Calculated properties

monoclinic HfO2 (P21/c, monoclinic), hydrogen–tungsten complex (H_i–W_Hf), net spin 1 μB at charge +2 and 2 μB at charge +1, in a metastable form at charge +1
functional: DD-r2SCAN
remark: the pair isn't bound at some charges; such barriers missed their lab check, and real ones can be far lower
Marcus activation energy for electron capture by the defect in charge state +2: 0.95 eV

hexagonal La2O3 (P-3m1), Cr on La's site, net spin 2 μB at charge +1 and 3 μB at charge 0
functional: HISS
remark: such barriers missed their lab check, and real ones can be far lower
Marcus activation energy for electron capture by the defect in charge state +1: 0.17 eV

rutile TiO2, substitutional zinc impurity at the titanium site (Zn_Ti), net spin 1 μB at charge -1 and 0 μB at charge -2
functional: DD-r2SCAN
remark: one charge is never the lowest (negative U); depends on the cell's size; from an extrapolated curve; such barriers missed their lab check, and real ones can be far lower
Marcus activation energy for electron capture by the defect in charge state -1: 0.55 eV

α-quartz GeO2 (P3121), Y on Ge's site, net spin 2 μB at charge +1 and 1 μB at charge 0
functional: HSE06
remark: it has rearranged away from the named sites; the same atoms are lower as another defect; the spin is unsure; the carrier changes its orbital on the way; a real capture probably passes through an excited state; one vibration describes it poorly; such barriers missed their lab check, and real ones can be far lower
Marcus activation energy for electron capture by the defect in charge state +1: 1.60 eV
Eb (Marcus), hole capture, q = 0: 0.01 eV

alpha-Al2O3 (R-3c), Li on Al's site, net spin 1 μB at charge -1 and 0 μB at charge -2
functional: HISS
remark: the carrier changes its orbital on the way; such barriers missed their lab check, and real ones can be far lower
Eb (Marcus), hole capture, q = -2: 0.02 eV

monoclinic ZrO2, substitutional technetium impurity at the zirconium site (Tc_Zr), net spin 3 μB at charge 0 and 2 μB at charge -1
functional: DD-r2SCAN
remark: such barriers missed their lab check, and real ones can be far lower
Marcus activation energy for electron capture by the defect in charge state 0: 0.19 eV

HfZrO4 (Pc, monoclinic), vacancy–gallium complex (Va_O–Ga_Hf), on the O site with 2 Hf + 1 Zr neighbours at a mean 2.11 Å, net spin 1 μB at charge +2 and 0 μB at charge +1
functional: HSE06
remark: the host also self-traps holes; from an extrapolated curve; such barriers missed their lab check, and real ones can be far lower
Eb (Marcus), hole capture, q = +1: 0.12 eV

diamond cubic Si (Fd-3m), Au on Si's site next to S on Si's site, net spin 2 μB at charge +1 and 1 μB at charge 0
functional: DD-r2SCAN
remark: the spin is unsure; such barriers missed their lab check, and real ones can be far lower
Marcus activation energy for electron capture by the defect in charge state +1: 0.36 eV
Eb (Marcus), hole capture, q = 0: 0.22 eV

4H-SiC (P63mc, hexagonal), carbon–scandium complex (C_i–Sc_Si), on the quasi-cubic site of Si, net spin 0 μB at charge +1 and 1 μB at charge 0
functional: r2SCAN
remark: such barriers missed their lab check, and real ones can be far lower
Marcus activation energy for electron capture by the defect in charge state +1: 0.22 eV
classical hole trapping barrier from configuration-coordinate potential energy curves, defect charge 0 before capture: 0.15 eV
Eb (Marcus), hole capture, q = 0: 0.13 eV

wurtzite ZnO, vacancy–fluorine complex (Va_Zn–F_O), net spin 2 μB at charge +1 and 1 μB at charge 0
functional: r2SCAN
remark: one charge would lose its carrier to a band; depends on the cell's size; such barriers missed their lab check, and real ones can be far lower
Marcus activation energy for electron capture by the defect in charge state +1: 1.37 eV
classical hole trapping barrier from configuration-coordinate potential energy curves, defect charge 0 before capture: 0.15 eV
Eb (Marcus), hole capture, q = 0: 0.15 eV

wurtzite AlN (P63mc), B on Al's site next to a vacancy of N, net spin 0 μB at charge +3 and 1 μB at charge +2
functional: DD-r2SCAN
remark: such barriers missed their lab check, and real ones can be far lower
Marcus activation energy for electron capture by the defect in charge state +3: 2.24 eV
classical hole trapping barrier from configuration-coordinate potential energy curves, defect charge +2 before capture: 0.04 eV
Eb (Marcus), hole capture, q = +2: 0.04 eV

zinc blende InP (F-43m, cubic), substitutional palladium impurity at the indium site (Pd_In), net spin 3 μB at charge 0 and 2 μB at charge -1
functional: DD-r2SCAN
remark: the spin is unsure; such barriers missed their lab check, and real ones can be far lower
Marcus activation energy for electron capture by the defect in charge state 0: 0.50 eV
classical hole trapping barrier from configuration-coordinate potential energy curves, defect charge -1 before capture: 0.70 eV
Eb (Marcus), hole capture, q = -1: 0.51 eV

ZB GaAs, hydrogen–vacancy complex (H_i–Va_As), net spin 0 μB at charge 0 and 1 μB at charge -1, in a metastable form at charge 0 and -1
functional: HISS
remark: one charge is never the lowest (negative U); from an extrapolated curve; such barriers missed their lab check, and real ones can be far lower
Marcus activation energy for electron capture by the defect in charge state 0: 0.02 eV

monoclinic Ga2O3, vacancy–nitrogen complex (Va_O–N_O), on the O site with 4 Ga neighbours at a mean 2.01 Å and the O site with 4 Ga neighbours at a mean 2.01 Å, net spin 1 μB at charge +2 and 0 μB at charge +1, in a metastable form at charge +2
functional: r2SCAN
remark: the host also self-traps holes; from an extrapolated curve; such barriers missed their lab check, and real ones can be far lower
Eb (Marcus), hole capture, q = +1: 0.19 eV

cubic In2O3, substitutional carbon impurity at the oxygen site (C_O), net spin 0 μB at charge +6 and 1 μB at charge +5
functional: r2SCAN
remark: it has rearranged away from the named sites; one charge is never the lowest (negative U); an unsure charge correction; from an extrapolated curve; such barriers missed their lab check, and real ones can be far lower
Marcus activation energy for electron capture by the defect in charge state +6: 0.25 eV

wurtzite GaN (P63mc), Fe on Ga's site next to interstitial H, net spin 5 μB at charge +1 and 4 μB at charge 0, in a metastable form at charge 0
functional: r2SCAN
remark: the carrier changes its orbital on the way; such barriers missed their lab check, and real ones can be far lower
Marcus activation energy for electron capture by the defect in charge state +1: 0.06 eV
classical hole trapping barrier from configuration-coordinate potential energy curves, defect charge 0 before capture: 0.23 eV
Eb (Marcus), hole capture, q = 0: 0.07 eV

β-Si3N4, carbon–boron complex (C_Si–B_Si), net spin 0 μB at charge -1 and 1 μB at charge -2
functional: HSE06
remark: the pair isn't bound at some charges; other motions may carry the capture; from an extrapolated curve; such barriers missed their lab check, and real ones can be far lower
Eb (Marcus), hole capture, q = -2: 0.96 eV

MgO (Fm-3m), Ti on Mg's site, net spin 1 μB at charge +1 and 2 μB at charge 0
functional: HSE06
remark: the carrier changes its orbital on the way; such barriers missed their lab check, and real ones can be far lower
Marcus activation energy for electron capture by the defect in charge state +1: 0.01 eV

3C-GaP, vacant phosphorus site (Va_P), net spin 0 μB at charge +3 and 1 μB at charge +2
functional: HSE06
remark: one charge is never the lowest (negative U); other motions may carry the capture; such barriers missed their lab check, and real ones can be far lower
Marcus activation energy for electron capture by the defect in charge state +3: 1.49 eV